{"compound": "Ag2O4SiZn", "space_group": "P21/c", "method": "HSE06 hybrid DFT", "theoretical min. direct gap [eV]": 2.39}
{"compound": "AgBaO6SbTi", "space_group": "F-43m", "method": "HSE06 hybrid DFT", "theoretical min. direct gap [eV]": 3.47}